Q: What does r²SCAN50 give for Mg₈S₆SeTe in I4̄2m?
A: The median of the energy distribution of optical transitions is 9.976 eV.

Task: estimate the HSE06 result for BiPRh₂S₂ in P2₁.
Answer: median of the energy distribution of optical transitions 3.730 eV and energy relative to the composition-weighted average of RhBiS and RhPS in their P213 forms 114.5 meV atom⁻¹

Q: What does CAM-B3LYP give for CsHg₂Te₄Tl in I222?
A: The median of the energy distribution of optical transitions is 7.049 eV.

Q: What does PBEsol give for Ge₆SiSn in I4̄?
A: The median of the energy distribution of optical transitions is 2.495 eV.

Q: What does HSE06 give for MgO₃Sn₂ in C2/m?
A: The median of the energy distribution of optical transitions is 5.689 eV.

Q: What does PBEsol give for LaN₄Na₂Tc in C2?
A: The median of the energy distribution of optical transitions is 4.197 eV.

Q: What does mBJ give for AlInN₂O₂Zn₂ in Pc?
A: The median of the energy distribution of optical transitions is 9.101 eV.

Q: What does rev-vdW-DF2 give for Bi₇O₄S₈Sb in I4mm?
A: The median of the energy distribution of optical transitions is 2.840 eV, the energy relative to the composition-weighted average of Bi₂OS₂ and Sb₂OS₂ in their P4/nmm forms is 0.613 meV atom⁻¹ and the orientationally averaged effective hole mass (harmonic average) is 0.548 m_0.